InGa$_{4}$AlSb$_{6}$ (space group Pm), neutral In$_{\mathrm{Ga}}$ (site 1 of 4), 24-atom supercell / r2SCAN / mean radial shift ⟨Δr⟩ of the defect's first neighbours (negative if inward) 0.112 Å / largest host-atom relaxation distance 0.141 Å